Ca2AlTaO6 (Fm-3m, no. 225) by DFT-r2SCAN (remark: doubtful) => m_h* (harmonic average over directions) 1.144 mₑ
Rb2AuBr (R-3m, no. 166) by DFT-PBEsol => B_0 12 GPa